Li2FrAs(010) surface (space group Pmmn, orthorhombic), 14.1 Å film by TM (remark: doubtful: it includes the strain energy of another functional's geometry) → surface energy σ 0.41 J/m2
NbK2Cl6(10-10) surface (space group P-3m1, trigonal), 11.9 Å film by MACE-MPA-0 (machine-learned potential) → surface energy σ 0.06 J/m2
BaKSb(10-10) surface (space group P63/mmc, hexagonal), 10.3 Å film by r2SCAN → surface energy σ 0.82 J/m2
fcc Ag(311) surface, 7.3 Å film by SCC-DFTB (tight binding) → surface energy σ 1.22 J/m2; vs experimental value: Ag (Fm-3m): mean surface energy = 1.14 J/m²
SrMgCu2Zn2 (space group P-3m1), (11-20) surface, 6.4 Å film by r2SCAN → surface energy σ 1.01 J/m2
ordered V2In0.5Ga0.5C(11-20) surface (space group P-6m2, hexagonal), 7.4 Å film by r2SCAN → surface energy σ 2.53 J/m2
Rb2VF2Cl4 (space group C2/m), (110) surface, 16.8 Å film by CHGNet 0.3.0+D3(BJ) (machine-learned potential) → surface energy σ 0.15 J/m2
Mg3Ca(10-11) surface (space group P63/mmc, hexagonal), 3.9 Å film by HSE06 (remark: doubtful: it includes the strain energy of another functional's geometry) → surface energy σ 0.66 J/m2
La3NPBi(010) surface (space group P21/m, monoclinic), 4.3 Å film by optPBE-vdW (remark: doubtful: it includes the strain energy of another functional's geometry) → surface energy σ 0.80 J/m2
PtCu2 (space group I41/amd), (001) surface, 16.7 Å film by r2SCAN+SOC → surface energy σ 1.92 J/m2
NiTa8(110) surface (space group I4/mmm, tetragonal), 13.5 Å film by PET-OMat-S (machine-learned potential) → surface energy σ 2.52 J/m2
NbNi4 (space group Imma), (100) surface, 7.6 Å film by PET-OMat-S (machine-learned potential) → surface energy σ 2.20 J/m2
Pt2La5(001) surface (space group C2/c, monoclinic), 7.2 Å film by r2SCAN → surface energy σ 0.88 J/m2
Cu2Pd5Sb(100) surface (space group I4/mmm, tetragonal), 4.0 Å film by SevenNet-0 (machine-learned potential) → surface energy σ 1.18 J/m2
CsHgFCl2 (space group P21/m), (010) surface, 9.0 Å film by LDA (remark: doubtful: it includes the strain energy of another functional's geometry) → surface energy σ 0.24 J/m2
CuAg9(100) surface (space group C2/m, monoclinic), 9.9 Å film by EAM (force field) → surface energy σ 0.94 J/m2